DFT results

ordered CuIn$_{0.5}$Al$_{0.5}$Se$_2$ (space group I$\bar{4}$) (uniaxial strain ε = +3% along [100]) was studied in r²SCANh, where its computed minimum direct energy gap equals 1.313 eV. Zr2Rh4AlPb (space group R-3m) was studied in PET-OMAD-S (machine-learned potential) (remark: without LO-TO splitting), where its maximum zone-center phonon frequency (no LO-TO splitting) equals 330 1/cm.